Calculated properties

monoclinic Mg2Cd3S2Se3 (space group Cm) by HSE06 -> ΔHf -1.05 eV atom⁻¹
monoclinic CsRbAg6TeS3 (space group Cm) by r2SCAN -> polycrystalline transverse sound velocity 1.173 km/s, Debye temperature from elastic constants 122.6 K
tetragonal Sc5AgS8 (scandium silver sulfide) (space group I-4m2), Se atom occupying a S lattice site (next to 4 Sc), substitution level 1/16 by PBEsol -> theoretical max. energy gap near EF 1.307 eV, theoretical E_LUMO − E_HOMO 1.307 eV
tetragonal W2SO5 (space group P4mm) by r2SCAN -> ΔHf -1.92 eV atom⁻¹